Q: What does r²SCAN give for Pt₃Te₂ (R32)?
A: The shear modulus is 37.6 GPa, the Young's modulus is 102 GPa, the Poisson ratio is 0.36, the density is 13.1 g/cm³, the hydrostatic bulk modulus is 117 GPa and the universal anisotropy index is 0.26.

Task: estimate the r²SCAN result for Ta₂Fe₃Si (P6₃/mmc).
Answer: shear modulus 126 GPa, Young's modulus 313 GPa, Poisson ratio 0.24, density 11.7 g/cm³, hydrostatic bulk modulus 200 GPa and universal anisotropy index 0.23

Task: estimate the r²SCAN result for β-silver bismuth selenide.
Answer: shear modulus 20.0 GPa, Young's modulus 54.2 GPa, Poisson ratio 0.35, density 7.93 g/cm³, hydrostatic bulk modulus 60.8 GPa and universal anisotropy index 0.29
In the lab, AgBiSe2 (P-3m1) shows a density of 7.95 g/cm³ (300 K, X-ray density).

Task: estimate the r²SCAN result for TiTaAu (P4/nmm).
Answer: shear modulus 64.0 GPa, Young's modulus 170 GPa, Poisson ratio 0.33, density 13.7 g/cm³, hydrostatic bulk modulus 169 GPa and universal anisotropy index 0.61

Task: estimate the r²SCAN result for Er10Mn13C18 (I-43m).
Answer: shear modulus 103 GPa, Young's modulus 251 GPa, Poisson ratio 0.22, density 8.46 g/cm³, hydrostatic bulk modulus 151 GPa and universal anisotropy index 0.12

Q: What does r²SCAN give for LiSbS₂ (R3̄)?
A: The shear modulus is 15.6 GPa, the Young's modulus is 38.1 GPa, the Poisson ratio is 0.22, the density is 3.60 g/cm³, the hydrostatic bulk modulus is 22.2 GPa and the universal anisotropy index is 0.48.

Task: estimate the r²SCAN result for CaLaPd₄Ga₂ (P6̄m2).
Answer: shear modulus 29.7 GPa, Young's modulus 79.0 GPa, Poisson ratio 0.33, density 7.74 g/cm³, hydrostatic bulk modulus 72.1 GPa and universal anisotropy index 0.45

Q: What does r²SCAN give for SrAu₆Zn₆ (Immm)?
A: The shear modulus is 19.7 GPa, the Young's modulus is 55.7 GPa, the Poisson ratio is 0.41, the density is 12.4 g/cm³, the hydrostatic bulk modulus is 103 GPa and the universal anisotropy index is 3.0.

Task: estimate the r²SCAN result for ordered Sr₂NBr₀.₂Cl₀.₈ (R3̄m).
Answer: shear modulus 32.4 GPa, Young's modulus 80.6 GPa, Poisson ratio 0.24, density 4.16 g/cm³, hydrostatic bulk modulus 52.5 GPa and universal anisotropy index 0.20

Q: What does r²SCAN give for Zr2NiAsP (P63/mmc)?
A: The shear modulus is 86.3 GPa, the Young's modulus is 219 GPa, the Poisson ratio is 0.27, the density is 6.89 g/cm³, the hydrostatic bulk modulus is 157 GPa and the universal anisotropy index is 0.28.

Q: What does r²SCAN give for ScZr2Ni4Si4 (Immm)?
A: The shear modulus is 108 GPa, the Young's modulus is 268 GPa, the Poisson ratio is 0.23, the density is 6.11 g/cm³, the hydrostatic bulk modulus is 168 GPa and the universal anisotropy index is 0.06.

Q: What does r²SCAN give for YRh₂Pd₃ (Cmmm)?
A: The shear modulus is 69.5 GPa, the Young's modulus is 184 GPa, the Poisson ratio is 0.32, the density is 9.88 g/cm³, the hydrostatic bulk modulus is 170 GPa and the universal anisotropy index is 0.17.